formula	symmetry	system	method	remark	result
amorphous InGaZnO_x (In/Ga/Zn molar ratio 2/1/1)	-	O atom (bonded to 2 Ga and 2 Zn; 2.38 Å from the defect) at an O vacancy (charge 0; the missing O was bonded to 2 In, 1 Ga and 1 Zn; nearest metals Ga at 1.7 Å, In at 2.0 Å, In at 2.2 Å, Zn at 2.2 Å and Zn at 3.1 Å)	r2SCAN	such values missed their lab check; a learned potential made the glass; it may ionize in a larger cell	oxygen-17 quadrupolar coupling C_Q 2.39 MHz; EFG asymmetry parameter η 0.73
gas-phase reaction TaCl2(NH2)3 → TaCl(NH2)3 + Cl	-	-	r2SCAN-D4//PBE0-D3(BJ)	-	bond dissociation enthalpy at 298 K 423.7 kJ mol⁻¹
the reaction AlFI* → AlI* + F* on Al/Co-terminated CoAl(110)	-	-	RPBE//rev-vdW-DF2	a bond is so stretched that an adsorbate may be little more than its pieces	transition-state energy relative to the adsorbed reactant 1.30 eV
*CH3C(CH)C(CH2)CH3 → *CH3C(C)C(CH2)CH3 + *H over Ru(10-15)	-	-	harmonic transition-state theory on optB88-vdW//rev-vdW-DF2	the same calculation in rev-vdW-DF2 missed its lab check on barriers	log10(k_f/s⁻¹) at 200 °C 11.7; log10(k_f/s⁻¹) at 300 °C 12.0; log10(k_f/s⁻¹) at 400 °C 12.2; log₁₀(k_−1/s⁻¹), reverse step, per site with θ = 1 for each reacting adsorbate, T = 300 °C 4.7
a regular O atom near the interface of amorphous HfO2 on amorphous In2O3	-	4.2 Å into the amorphous In2O3 from interface 2, total charge +1, reaction: O-H → H on another O, sought towards the channel's middle	HSE06	one path at one site in one model; an end point may not be fully relaxed; may include a change elsewhere in the stack; the reactants have a lower arrangement; not checked against measurements	activation energy of the forward reaction 0.43 eV; energy of the final state relative to the initial state -0.07 eV
Si-H cleavage reaction between the OH⁻ anion and SiGe in aqueous media (cluster model: Si(GeH3)(SiH3)2-H)	-	1 M etchant, 3 more waters treated explicitly, associative channel	r2SCAN-D4/SMD//B3LYP-D4	this method missed its lab check; the change with temperature is unreliable	log10 k (Eyring, per bond, k in s⁻¹, 80 °C, 1 M etchant) -0.1
near-interface interstitial H atom in the pseudomorphic Al0.25Ga0.75N-on-GaN(0001) stack	-	5.0 Å into the Al0.25Ga0.75N from interface 1, the Ga face, (0001), of GaN against Al0.25Ga0.75N, bonded to 1 N at charge +1, bonded to 1 Al + 2 Ga at charge -1	r2SCAN	one site in one model; the same calculation in HSE06 missed its lab check	(+1/-1) charge transition level above the VBM of GaN 2.15 eV
rocksalt-structured Al0.75Sc0.25N with substitutional Gd at a cation fraction of 16.7%	-	0 GPa, Al28Sc12Gd8N48 quasirandom supercell, single configuration	LDA	not checked against measurements	unit-cell edge length a 4.327 Å
ZrAu3	Pmmn	(001) top surface, current along [100], single crystal with fully diffuse surfaces, with the a axis shorter than b	r2SCAN + a Boltzmann size-effect model	not checked against measurements; its bulk resistivity comes from a calculation that missed its lab check	295 K resistivity of a 5 nm-thick film 41.9 μΩ-cm; 295 K resistivity of a 10 nm-thick film 37.1 μΩ-cm; 295 K resistivity of a 20 nm-thick film 34.7 μΩ-cm
the aqueous cleavage of the Si-Br bond of SiH2(SiH3)-Br (a cluster model of silicon after a halogen's etch) by water	-	3 further explicit waters, in pure water, associative path	PBE0-D3(BJ)/SMD//B3LYP-D4	this method missed its lab check; the change with temperature is unreliable; rough, as its top isn't a saddle	log10 of the per-bond transition state theory rate in s⁻¹ at 80 °C in pure H2O 8.1; log10 of the per-bond transition state theory rate in s⁻¹ at 160 °C in pure H2O 7.7
low-cristobalite SiO2 (101) facet terminated by single silanols at 4.9/nm²	-	C atom (in C4H12N, which has no bond to the surface; bonded to 3 H and C; one of 2 alike) of reacted HNEt2 (turned into C4H12N (with H from the slab, with no bond to the surface)), coverage 0.61 × 10¹⁴ cm⁻²	r2SCAN ΔSCF on r2SCAN+rVV10 geometries	its lab check passed, but had no case like this; other products may be lower	C 1s BE (vs. E_vac of the adsorbate-free surface, one-point calibration to experiment) 290.92 eV
bixbyite In2O3	-	complex formed by a Si-on-In substitution and the O self-interstitial, lowest-energy configuration for each charge state	r2SCAN	one charge would lose its carrier to a band; not checked against measurements	(2+/+) charge transition level above the VBM 0.00 eV; pressure coefficient of the (+2/+1) transition level relative to the valence band maximum -5 meV/GPa; pressure coefficient of the (+2/+1) transition level relative to the conduction band, as depth below the CBM 39 meV/GPa
clean (100) surface of MgO	-	O atom (bonded to Mo, and to Mg of the surface; O-Mo 1.71 Å, O-surface Mg 2.18 Å) of intact adsorbed MoO2Cl2, coverage 0.71 × 10¹⁴ cm⁻²	r2SCAN on r2SCAN+rVV10 geometries	a bond of the surface opens	O Bader charge (ground state) -0.89 e
parallel-stacked SnS2 (top)/HfS2 (bottom) bilayer in the AbC AbC configuration	-	sites labeled bottom to top, uppercase for anions and lowercase for cations, strained to the same lattice parameter	optB86b-vdW	not checked against measurements; sensitive to the choice of valence shells	interlayer spacing d (between the facing atomic planes) 2.958 Å
CuAl2	I4/mcm, no. 140	0.2 at% Cu above stoichiometry	r2SCAN + transition-state theory with r2SCAN vibrations	this method missed its lab check on diffusion in compounds; a lower path may exist	E_a(Al, ⊥ c, 300 °C) for net transport, non-tracer 1.55 eV; log10 D of Al (D in cm²/s, net transport, not tracer) at 100 °C, perpendicular to the c axis -23.6; log10 D of Al (D in cm²/s, net transport, not tracer) at 300 °C, perpendicular to the c axis -16.3; log10 D of Al (D in cm²/s, net transport, not tracer) at 400 °C, perpendicular to the c axis -14.2; frequency factor D_0 for net aluminum transport perpendicular to the c axis (not tracer diffusion) 0.002 cm²/s; basal-plane activation volume ΔV* of the net-transport diffusion coefficient of Al (not the tracer coefficient) 0.98 atomic volumes
B-precovered Mo(110) (23.2 B per nm²) with adsorbed MoOCl3	-	slab cell with a surface area of 1.12 nm²	RPBE//rev-vdW-DF2	the same calculation in rev-vdW-DF2 missed its lab check on clean surfaces; an adsorbed state may be short-lived; it may split as it lands	adsorption energy difference from the bare surface (positive if weaker) 1.59 eV
hydroxylated monoclinic HfO2(-111) surface (2.3 terminal OH/nm², 2.3 bridging OH/nm²)	-	P atom (bonded to 3 O and C) of intact adsorbed BuPO3H2, coverage 0.76 × 10¹⁴ cm⁻²	HSE06 ΔSCF on r2SCAN+rVV10 geometries	its lab check passed, but had no case like this; at best metastable, as a reacted form is lower	P 2p3/2 BE (vs. E_vac of the adsorbate-free surface, one-point calibration to experiment) 138.65 eV
the gas-phase reaction HfCl4 + cyclo[CH2SiH2CH2SiH2] → Hf(CH2SiH2CH2SiH2Cl)Cl3	-	second reactant: a molecular model of a carbosilane ring of two Si; surface modeled: a low-k organosilicate	CCSD(T)//ωB97X-D3(BJ)	not checked against measurements; the new group bends back onto the metal, which a surface may not allow; the bond is only partly broken in the product	ΔH of reaction at 298 K -23.7 kJ mol⁻¹
gas-phase ion-pair formation e⁻ + AlMe3(OMe2) → AlMe2(OMe2)⁺ + CH3⁻ + e⁻	-	-	CCSD(T)//ωB97X-D3(BJ)	not checked against measurements	thermodynamic threshold energy at 0 K 8.31 eV
amorphous oxide of Ga and Zn in the atomic ratio 5:1	-	O atom (bonded to 2 Ga; 3.75 Å from the defect) at interstitial H (charge +1; as a hydroxyl; nearest metals Ga at 2.5 Å, Zn at 2.6 Å, Ga at 2.8 Å, Ga at 3.4 Å and Zn at 3.5 Å)	HSE06 on r2SCAN geometries	such values missed their lab check; a learned potential made the glass; includes a lasting rearrangement of the glass	oxygen-17 quadrupolar coupling C_Q -5.41 MHz
a single Mo adatom on Co(0001) under 1.5% of biaxial tension	-	-	RPBE	functionals disagree on its spin	shortest distance to an Co atom at the most stable adsorption site 2.23 Å; height above the topmost atom of the clean surface at the most stable adsorption site 1.61 Å; QTAIM (Bader) charge at the minimum-energy site 0.36 e; absolute Hirshfeld spin moment of the adatom at its most stable site 0.99 μB; E_hcp − E_fcc -0.300 eV
clean (110) facet of W	-	reaction MoOF4 → MoF4* + O*, 1.13 nm² supercell, gas pressure 10 Pa	transition-state theory on optB88-vdW//r2SCAN+rVV10	r2SCAN+rVV10 missed its lab check on sticking probabilities; a higher saddle may lie on the way; a structure isn't fully relaxed	log10 of the backward rate constant (s⁻¹) at 250 °C 4.8
ZnTe	F-43m, no. 216	Co-on-Zn substitution	r2SCAN+rVV10 with HSE06 band edges	spin-orbit coupling matters here, and is left out; less sure for a partly filled d or f shell; this method missed its lab check	(0/-) charge transition level above the VBM 1.42 eV; (0/-) charge transition level below the CBM 0.90 eV
RhCl(CO)2_ads + SiCl3_ads → Rh(CO)2_ads + SiCl4_ads over MnP-type RhSi(011) with Si termination (cell axes b < a < c)	-	-	r2SCAN+rVV10//rev-vdW-DF2	this method puts whole depositions too far uphill	surface reaction energy ΔE, each adsorbate in its own cell 0.77 eV
Y2CoGa8	P4/mmm, no. 123	after r2SCAN structural relaxation	PBEsol	-	average carrier speed at the Fermi level 7.25 ×10⁵ m/s
reaction TiCl2Br2(g) → TiCl2Br(g) + Br(g)	-	-	PBE0-D3(BJ)//ωB97X-D3(BJ)	not checked against measurements	bond cleavage energy at 0 K 3.15 eV
dissociative electron capture by gaseous BCl2I to give BClI + Cl⁻	-	-	B2GP-PLYP-D3(BJ)//ωB97X-D3(BJ)	not checked against measurements	thermodynamic threshold energy at 0 K 1.43 eV
gas-phase ion-pair formation e⁻ + ZnMe(dmae) → ZnMe⁻ + dmae⁺ (rearranged) + e⁻	-	dmae: 2-dimethylaminoethoxo	PBE0-D3(BJ)//ωB97X-D3(BJ)	not checked against measurements	thermodynamic threshold energy at 0 K 8.23 eV
gadolinium- and silicon-doped Pca2_1 HfO2 with the two dopants on 6.25% and 3.12% of the cation sites respectively and 1.56% of the O sites vacant for charge compensation	-	0 GPa, Hf29Gd2SiO63 quasirandom supercell, single configuration	r2SCAN+rVV10	not checked against measurements	arithmetic mean of the Voigt and Reuss bulk moduli 209 GPa; shear modulus (Voigt–Reuss–Hill average) 99 GPa
polar orthorhombic (Pca21) HfO2 with Zr on 75% of the cation sites, with the dopants filling adjacent cation planes in turn, normal to the polar phase's a axis	-	stress-free, Zr24Hf8O64 cell, single domain, axis 1 the long one and 3 along the polarization as counted from fluorite	r2SCAN	not checked against measurements	piezo coefficient d33 -1.8 pm/V; piezo coefficient d31 -3.7 pm/V; piezo coefficient d32 -2.6 pm/V; piezo coefficient d15 -3.5 pm/V; piezo coefficient d24 7.9 pm/V; effective thin-film piezoelectric constant d33,f, clamped in plane, along c -3.71 pm/V
theta-Al2O3	C2/m	vacancy of Al next to a vacancy of O, charge +1, spin 1, on the Al site with 4 O at a mean 1.77 Å and the O site with 3 Al at a mean 1.83 Å, about C1 symmetry, nucleus: O with 3 Al at 1.79 to 1.93 Å, 3.07 Å from the atom with the most spin	PBEsol on HSE06 geometries	-	¹⁷O isotropic hyperfine coupling constant -14.1 MHz; ¹⁷O axial hyperfine parameter b with A∥ = a + 2b -34.4 MHz; eQV_zz/h at the ¹⁷O nucleus -5.34 MHz; spin-up minus spin-down electron count in the atom's Voronoi cell 0.434 electrons
transition state of the gas-phase oxidative addition Ir(acac)(CO)2 + CH4 → IrH(acac)(CH3)(CO)2	-	singlet path; acac: acetylacetonate	ωB97X-D3(BJ)	-	imaginary frequency magnitude 973 1/cm; sum of Hirshfeld charges on the atoms of the first reactant -0.03 e